{"compound": "FeIn₁₂V₃O₂₈", "space_group": "Imm2", "method": "r2SCAN", "magnetic moment [μB/atom]": 0.00}